{"compound": "Zr2CdC", "space_group": "Cmcm, orthorhombic", "method": "DFT (PBEsol)", "DOS near EF (about ±0.4 eV) [states/eV per atom]": 0.454}